HSE06 hybrid DFT predicts that NbAcO4 (Cmc21, No. 36) has a mean atomic volume of 14 Å^3/atom.
r2SCAN meta-GGA gives MoLaBaO4 (I4mm, No. 107) a mean atomic volume of 15 Å^3/atom.